La2Pd2Pt (space group Immm) / r2SCAN / average QTAIM charge of La: 1.50 e / average QTAIM charge of Pd: -0.90 e / average QTAIM charge of Pt: -1.20 e
Ba2MgZn2 (space group C2/c) / r2SCAN / average QTAIM charge of Ba: 1.04 e / average QTAIM charge of Mg: 0.40 e / average QTAIM charge of Zn: -1.24 e
C13H14ClNO7S (space group P-1) / r2SCAN+rVV10 / average QTAIM charge of C: 0.45 e / average QTAIM charge of H: 0.09 e / average QTAIM charge of O: -1.23 e / average QTAIM charge of N: -1.51 e / average QTAIM charge of S: 3.14 e / average QTAIM charge of Cl: -0.25 e
TiTa2Al2 (space group P4/mbm) / r2SCAN / average QTAIM charge of Ti: 1.17 e / average QTAIM charge of Ta: -0.31 e
Ba2MgSb2 (space group Ibam) / r2SCAN+rVV10 / average QTAIM charge of Ba: 1.31 e / average QTAIM charge of Mg: 1.51 e / average QTAIM charge of Sb: -2.06 e
Y3SbTe2 (space group Immm) / r2SCAN+rVV10 / average QTAIM charge of Y: 1.67 e / average QTAIM charge of Sb: -1.93 e / average QTAIM charge of Te: -1.54 e
C7H13Cl3HgN2 (space group Cc) / r2SCAN+rVV10 / average QTAIM charge of N: -1.34 e / average QTAIM charge of H: 0.08 e / average QTAIM charge of Hg: 0.88 e / average QTAIM charge of C: 0.36 e / average QTAIM charge of Cl: -0.57 e
K2Yb2BiP (space group P4mm) / r2SCAN+rVV10 / average QTAIM charge of K: 0.74 e / average QTAIM charge of Yb: 1.25 e / average QTAIM charge of Bi: -1.93 e / average QTAIM charge of P: -2.05 e
CrAsTe (space group P213) / r2SCAN / average QTAIM charge of Cr: 1.01 e / average QTAIM charge of As: -0.62 e / average QTAIM charge of Te: -0.39 e
Cr8P5 (space group Amm2) / r2SCAN / average QTAIM charge of Cr: 0.84 e / average QTAIM charge of P: -1.34 e
Sr2AgGe (space group P21/m) / r2SCAN / average QTAIM charge of Sr: 1.32 e / average QTAIM charge of Ag: -1.06 e / average QTAIM charge of Ge: -1.59 e
BaPbSn2Se4 (space group P2/m) / r2SCAN+rVV10 / average QTAIM charge of Ba: 1.40 e / average QTAIM charge of Pb: 0.90 e / average QTAIM charge of Sn: 0.95 e / average QTAIM charge of Se: -1.05 e
Ba3SrTc2N6 (space group P-3m1) / r2SCAN / average QTAIM charge of Ba: 1.49 e / average QTAIM charge of Sr: 1.55 e / average QTAIM charge of Tc: 1.18 e / average QTAIM charge of N: -1.40 e
PtO(PO4) (space group C2/c) / r2SCAN / average QTAIM charge of Pt: 2.00 e / average QTAIM charge of P: 3.87 e / average QTAIM charge of O: -1.17 e
Sc6PtAs2S3 (space group C2/m) / r2SCAN / average QTAIM charge of Sc: 1.67 e / average QTAIM charge of Pt: -1.94 e / average QTAIM charge of As: -1.75 e / average QTAIM charge of S: -1.53 e
Y2InAlC (space group P4/mmm) / r2SCAN / average QTAIM charge of Y: 1.61 e / average QTAIM charge of In: -1.73 e / average QTAIM charge of Al: 1.36 e / average QTAIM charge of C: -2.85 e